Compound, Space group, Case, Method, Remark, RPA energy released on O2 uptake [eV per molecule]
TaNb2Au, No. 65, reaction: uptake_O2, "the RPA on a reaction (on r²SCAN's orbitals, with some energies from r²SCAN)", from its rivals, 8.45